Crystal  Symmetry  Theory  Magnetization μ_0M (r2SCAN) [T]
orthorhombic LiFeO$_{2}$  Pmmn  r2SCAN  0.00
LuCo$_{2}$  P6$_{3}$/mmc  r2SCAN  0.67